Computed values

When GaSn3Sb4 [No. 221] is calculated with r²SCAN, the total magnetic moment per atom is 0.00 Bohr magnetons per atom.
We ran r²SCAN on HfSi2O6 [No. 5] and found that its shear elastic modulus is 19 GPa and its E is 45 GPa.
When BiRhSe [P213] is calculated with r2SCAN+rVV10, the shear elastic modulus is 64 GPa and the E is 163 GPa.
When CsNbO3 [No. 14] (temperature: 300) is calculated with r²SCAN, the lattice thermal conductivity along the c axis at 300 K (BTE, r2SCAN) is 0.56 W/mK.
When the (10-10) surface of SbAs [No. 186] is calculated with r²SCAN, the surface energy per unit area is 0.16 J/m^2.
When Sr4Re6O19 [No. 164] is calculated with r²SCAN, the volume is 14.3 A^3/atom.
We ran r2SCAN+rVV10 on the (301) surface of Sb2Se2S [Pnma] and found that its surface energy per unit area is 0.25 J/m^2.
We ran r2SCAN+U on Na4Cu2TiSnO8 [No. 2] and found that its wavenumber of the lowest optical phonon at the Γ point is 134 cm^-1.
When Bi2MgTe4 [No. 166] is calculated with strained cells' stresses (r2SCAN+rVV10), the longitudinal modulus used as AMSET input is 57 GPa.
We ran r²SCAN on LaCo3O6 [No. 12] and found that its ΔEf is -1.95 eV atom⁻¹.
When LaSn3As4 [No. 166] is calculated with r²SCAN, the total magnetic moment per atom is 0.00 Bohr magnetons per atom.
When Co3BeSi4 [No. 160] is calculated with r²SCAN, the volume is 11.5 A^3/atom.
We ran r2SCAN+rVV10 on CsTmCoS3 [No. 63] (remark: 4f moments left out) and found that its largest site-resolved magnetic moment is 2.25 μB, its net magnetization is 0.00 T and its energetic preference for ferromagnetism over the lowest-lying alternative ordering is -51 meV per magnetic atom.
We ran r²SCAN on Y3CO [No. 5] and found that its ρ is 5.20 g/cm3, its cohesive energy per atom is 6.11 eV atom⁻¹ and its Fermi-level density of states is 0.408 per eV per atom.
When Heusler ScCo2Sn (double counting: fixed, bands: r2scan, kelvin: 600) is calculated with r2SCAN+DMFT at 600 K with a fixed double counting, paramagnetic, with an assumed rate for phonons (remark: with mostly assumed scattering), the ρ_DMFT(600 K) is 121 μΩ cm.
When ZnBeSiO4 [R-3] is calculated with r²SCAN, the ΔEf is -2.55 eV atom⁻¹.
We ran r²SCAN on HfW3O8 [No. 156] and found that its ΔEf is -2.50 eV atom⁻¹.
When Bi3V3O11 [No. 148] is calculated with r²SCAN, the largest site-resolved magnetic moment is 0.61 μB, the net magnetization is 0.11 T and the energetic preference for ferromagnetism over the lowest-lying alternative ordering is 15 meV per magnetic atom.
We ran HSE06 on Ag2BeSiTe4 [No. 121] and found that its computed minimum direct energy gap is 0.96 eV, its ρ is 5.61 g/cm3 and its energy above the lowest-energy combination of other phases is 62 meV per atom.
When MgZr2N3 [No. 71] is calculated with r2SCAN+rVV10, the ρ is 5.98 g/cm3, the energy above the lowest-energy combination of other phases is 19 meV per atom, the cohesive energy per atom is 6.49 eV atom⁻¹ and the Fermi-level density of states is 0.20 per eV per atom.
When MgMnF4 [No. 14] is calculated with Boltzmann equation in r2SCAN+U (remark: without scattering by spins), the lattice thermal conductivity anisotropy κ_max/κ_min at 300 K (r2SCAN+U, BTE) is 1.36, the lattice thermal conductivity along the least conductive direction at 300 K (BTE, r2SCAN+U) is 5.82 W/mK and the isotropically averaged lattice contribution to the thermal conductivity at 300 K (DFT+U, r2SCAN functional) is 6.50 W/mK.
We ran r2SCAN+U, of the electrons alone, at long wavelengths on BeCrO4 [No. 82] and found that its birefringence Δn is 0.002 and its optical index n is 1.768.
As measured, ZrSiO4 (I41/amd) has a formation enthalpy of -2033.4 kJ/mol (zircon, 298 K). We ran HSE06 on zircon-type ZrSiO4 and found that its ΔEf is -3.29 eV atom⁻¹.
When Mg3Al4C4S [R-3m] is calculated with r²SCAN, the shear elastic modulus is 87 GPa and the E is 213 GPa.
We ran r²SCAN on CdZnTeI2 [No. 44] and found that its volume is 37.6 A^3/atom.
We ran phonons at Γ and the response to a field (r2SCAN) on WZ AlAs (temperature: 300, bands: hse06, carriers: holes, doping: 19) and found that its DC dielectric constant specified in the AMSET settings is 10.2 and its ħω_po is 49 meV.
When Hg2Zn3Se5 [No. 44] is calculated with HSE06, the computed minimum direct energy gap is 1.16 eV.
When GaAl3N4 [P-43m] is calculated with r²SCAN, the total magnetic moment per atom is 0.00 Bohr magnetons per atom.
When RhCuSi [No. 62] is calculated with PBEsol, the shear elastic modulus is 36 GPa and the E is 101 GPa.
We ran r²SCAN on the (001) surface of RbTlZnSiTe4 [No. 15] and found that its ionization potential (IP) is 4.58 eV.
When SrLaAlSiO6 [F-43m] (temperature: 600, mass of: Sr, mass: 138.9) is calculated with Boltzmann equation in r2SCAN, with Sr's mass set to 138.9, the relative coherence contribution to the lattice thermal conductivity at 600 K (BTE, r2SCAN, one element's mass changed) is 14.00 %, the four-phonon scattering fraction for heat-carrying modes at 600 K from the Boltzmann transport equation with r2SCAN and an altered atomic mass for one element is 9.0 %, the phonon MFP at 50% κL accumulation at 600 K from the r2SCAN BTE with the atomic mass of one element modified is 10.9 nm, the a-axis lattice thermal conductivity κ_lat at 600 K with mass substitution on one element (r2SCAN, phonon BTE) is 6.90 W/mK, the κl,b (600 K, BTE, r2SCAN, mass substitution on one element) is 6.90 W/mK and the r²SCAN Boltzmann transport lattice thermal conductivity κ_lat along c at 600 K with an artificial mass for one element is 6.90 W/mK.
We ran r²SCAN on B4As3P [No. 121] and found that its volume is 13.2 A^3/atom.